ordered Hg0.5Zn0.5S (Pna2_1), (010) face, 11.9-Å-thick slab by PBEsol → ionization potential 5.8 eV
ordered Sr0.5Ca0.5Si2 (I-4m2), (100) face, 6.5-Å-thick slab by HSE03+SOC → work function 3.6 eV
TeSe3O8 (C2) by r2SCAN (remark: doubtful) → hole mass (harmonic mean over directions) 2.294 m_e
Sr3SiO5 (P4/ncc), Bi substituting for Sr (6-fold site), 1 in 12 by HSE06 → substitution energy 5.9 eV
Ag2SiS3 (Cmc21), Fe substituting for Si, 1 in 6 by r2SCAN (remark: doubtful: the moment doesn't fit the electron count, so bands are partly filled on this k-mesh) → calculated widest gap near the Fermi level 0.675 eV, calculated gap between filled and empty levels 0.000 eV
WCo2Al (P4/mmm), (110) face, 3.8-Å-thick slab by LDA → density of states within about 0.2 eV of the Fermi level 0.980 states/eV per atom
Mn2FeGa, slab model of the (110) surface, thickness: approx. 8 Å by r2SCAN (remark: doubtful) → work function 4.5 eV
Sc5Al3 (I4/mmm), (100) face, 10.9-Å-thick slab by LDA → density of states within about 0.2 eV of the Fermi level 1.254 states/eV per atom
Hf6Si2P (P-62m), (10-10) face, 18.6-Å-thick slab by r2SCAN+SOC → density of states within about 0.2 eV of the Fermi level 0.505 states/eV per atom
TiAgAl3 (R3m), neutral Ti vacancy (V(Ti)), vs. pure elements, 35 atoms/cell by r2SCAN → defect formation energy 2.4 eV
Ag2Ga2Se3Po (C2), Cl dopant on a Se site (Cl(Se)) (site 1 of 2), 1 out of 12 by HSE06 → calculated widest gap near the Fermi level 0.826 eV, calculated gap between filled and empty levels 0.000 eV
ZrMnRh2 (P4/mmm) by PBEsol+DMFT (remark: not the ground state) → largest lasting moment of a d shell in the paramagnet 3.947 μB, largest instantaneous moment of a d shell 4.049 μB
TaAt4 (C2/m) by rVV10 → shear modulus (Hill average) 9.58 GPa, Young's modulus (Hill average) 24.92 GPa, Poisson's ratio (Hill average) 0.300
NiSi (Pmmn), Sn dopant on a Si site (Sn(Si)), 1 out of 16 by MS1 (remark: doubtful: it includes the strain energy of another functional's geometry) → substitution energy 1.5 eV
ordered Na0.5Li0.5BeP (P-3m1), Ga dopant on a Be site (Ga(Be)), 1 out of 8 by MACE-MPA-0 (machine-learned potential) → substitution energy 0.6 eV
Zr2Rh2In (P4/mbm), (100) face, 3.7-Å-thick slab by optB88-vdW → density of states within about 0.2 eV of the Fermi level 1.039 states/eV per atom
NdRu4Sb12 (Im-3) by HSE06 → density of states within about 0.4 eV of the Fermi level 0.369 states/eV per atom, spin polarisation near the Fermi level 2.12 %, largest spin moment on one atom 3.152 μB
Hf2TiS4Se2 (P-3m1), Bi dopant on a Se site (Bi(Se)), 1 out of 8 by r2SCAN+D3(BJ) → substitution energy 2.8 eV
double perovskite NaLaFeWO6, Zr dopant on a La site (Zr(La)), 1 out of 4 by optB88-vdW → density of states within about 0.4 eV of the Fermi level 0.294 states/eV per atom, spin polarisation near the Fermi level -99.63 %, net spin moment of the cell 15 μB, largest spin moment on one atom 3.518 μB
Ba3Sr2Ca (Cmmm), (100) face, 9.9-Å-thick slab by r2SCAN+SOC (remark: doubtful) → density of states within about 0.2 eV of the Fermi level 1.388 states/eV per atom
Zr8C4O (P-4m2), neutral C vacancy (site 1 of 3), 26-atom cell by HSE12s → density of states within about 0.4 eV of the Fermi level 0.423 states/eV per atom
Mg3PtAu2 (P4/mmm), (110) surface, 6.7 Å film by PET-MAD-S 1.6 (machine-learned potential) → surface energy 1.1 J/m²
Sb3Te2Se2 (C2/m) by PBEsol → density of states within about 0.4 eV of the Fermi level 0.376 states/eV per atom, shear modulus (Hill average) 13.11 GPa, Young's modulus (Hill average) 34.88 GPa, Poisson's ratio (Hill average) 0.330
CaPdAgSi2 (I-4m2), (100) face, 6.3-Å-thick slab by r2SCAN+D3(BJ) (remark: doubtful) → density of states within about 0.2 eV of the Fermi level 0.595 states/eV per atom